DFT results

We ran PET-MAD-S 1.6 (machine-learned potential) on Sc3InGa2Al4P10 (C2) and found that its ΔHf is -0.76 eV atom⁻¹. We ran LDA on the Ta-Ru-In compound TaRu2In (Fm-3m, No. 225) (remark: doubtful: the average over energy may be far from the value at the Fermi level itself, and can even change the other way) and found that its density of electronic states g(E) within roughly 0.2 eV on either side of the Fermi level is 0.159 states/eV per atom. When Ag2CdGeS3Se (Cm) is calculated with HSE06, the electron band mass is 0.16 m_e. We ran SevenNet-l3i5 (machine-learned potential) on PbNi2F6 (lead nickel fluoride) (P-31m, No. 162) and found that its c44 is 32.15 GPa, its isotropic Poisson ratio (VRH) is 0.346, its polycrystalline longitudinal sound velocity is 4.471 km/s, its shear sound speed (polycrystalline) is 2.167 km/s and its Debye temperature (elastic) is 295.7 K. We ran PET-OMat-S (machine-learned potential) on Fe2AgSe2 (iron silver selenide) (I4/mmm, No. 139) and found that its c11 is 84.96 GPa, its c12 is 78.95 GPa, its c13 is 39.65 GPa, its c33 is 62.47 GPa and its c44 is -19.48 GPa. We ran r²SCAN on CsLuCdTe3 (Cmcm) (remark: doubtful) and found that its electron band mass is 0.42 m_e. When TiAlO3 (R3m) is calculated with HSE06, the volumetric mass density is 3.933 g/cm^3, the mean NN distance is 1.834 angstrom, the lattice parameter along the a axis is 5.167 angstrom, the cell parameter along the c axis is 6.728 angstrom and the avg. NN distance at the Ti site (3 neighbors) is 1.939 angstrom. We ran Stillinger-Weber (force field) on ordered HgSe0.125Te0.875 (Pmm2, No. 25) and found that its incompressibility is 43 GPa.